Simulation summary

[GW (G₀W₀@r2SCAN)] CaAgCl3 [P-31m]: calculated bandgap = 5.5 eV